{"compound": "H diffusion along the Σ3 (111)[1-10] symmetric tilt grain boundary in fcc Cu", "method": "RPBE", "remark": "the same calculation in r2SCAN missed its lab check", "segregation energy from its most stable site in bulk Cu (negative if bound) [eV]": 0.00}